Simulation summary

DFT-r2SCAN predicts that a neutral B interstitial in TiP-type ZrAs (space group P63/mmc) (32-atom cell) has a maximum host-atom displacement Δr_max of 0.128 Å.

DFT-r2SCAN gives SnCdSi2O7 (space group C2) (remark: doubtful: it includes the strain energy of another functional's geometry) a ΔE_f of -2.4 eV atom⁻¹.

MACE-MPA-0 (machine-learned potential) predicts that NbTaNa2O6 (space group R3) has a cell volume per atom of 12 Å^3/atom.

DFT-r2SCAN gives the (001) surface of ZrB12 (space group Fm-3m) (11.1 Å film) a work function φ of 5.3 eV.

DFT-HSE06 gives zinc-blende InSb a calculated band gap of 0.2 eV. As measured, it has a band gap of 0.18 eV (cubic, 300 K).

revTPSS predicts that the (001) surface of rutile SnO2 (space group P42/mnm) (8.0 Å film) (remark: doubtful: it includes the strain energy of another functional's geometry) has a surface energy σ of 2.1 J m-2.

DFT-PBEsol predicts that MoO3 (space group P4/nmm) has a mass per unit volume of 4.270 g/cm3, a mean distance to the closest neighbouring atom of 1.792 Å, a lattice parameter a of 5.248 Å, a unit cell dimension c of 4.064 Å and a mean Mo–neighbor distance (6 nearest neighbors) of 1.935 Å. Experiment gives MoO3 (orthorhombic, Pnma) a density of 4.69 g/cm³.

PBE+D3(BJ) predicts that Te substituting for I in LuOI (space group P4/nmm) (1 in 8) has a lattice parameter a of 3.832 Å, a unit cell dimension c of 9.125 Å, an average bond length at the dopant site (17 nearest neighbors) of 3.755 Å and an atomic volume change ΔΩ/Ω_0 of -0.650 %.

PBE+D3(BJ) gives LaSb2 (110) (space group Cmce) (9.0 Å film) a calculated band gap of 0.0 eV. In the lab, bulk LaSb2 (Cmce) shows a band gap of 0 eV (a metal, no gap).

DFT-PBE gives the point defect S_Hg (q = 0) in ZnHgS2 (space group R3m) (28-atom cell) an average outward displacement of the defect's nearest neighbors of -0.060 Å and a maximum host-atom displacement Δr_max of 0.266 Å.

DFT-r2SCAN predicts that S substituting for N (site 1 of 8) in Sn3Ge2SiN8 (space group Pm) (6.25% S) has a total magnetic moment per cell of 0.958 Bohr magnetons and a maximum local spin moment of 0.187 Bohr magnetons.

HSE03 predicts that Ga2PSb (110) (space group Pmn21) (10.7 Å film) has a calculated band gap of 1.3 eV.

PBE+D3(BJ) gives MoTa3S8 (space group Cm) a mass per unit volume of 6.775 g/cm3, a mean distance to the closest neighbouring atom of 2.437 Å, a lattice parameter a of 12.45 Å, a cell parameter along the b axis of 6.531 Å, a unit cell dimension c of 5.665 Å and a conventional-cell β of 107.6 deg.

DFT-PBE gives O3-CoNaO2 (11-20) (8.7 Å film) an electron affinity χ of 3.1 eV.

PBE+D3(BJ) gives a sheet of Nb2SeS3Br4 (space group Cm) (1 layer) an ionization potential of 5.5 eV.

DFT-PBEsol gives Pt substituting for Au in AuInTe2 (space group R3m) (1 in 7) a lattice parameter a of 4.511 Å, a unit cell dimension c of 22.06 Å, an average bond length at the dopant site (4 nearest neighbors) of 2.583 Å and an atomic volume change ΔΩ/Ω_0 of -0.915 %.